{"compound": "H-passivated Si(110) slab, one H per top Si atom, with 9.6 H per square nanometre adsorbed on it", "system": "1.25 nm² supercell", "method": "r2SCAN+rVV10", "remark": "a rebuilt layer, which a real surface needn't reach; this method missed its lab check on level shifts", "surface-modification-induced change in vacuum level relative to the electrostatic potential at the slab center [eV]": 0.06}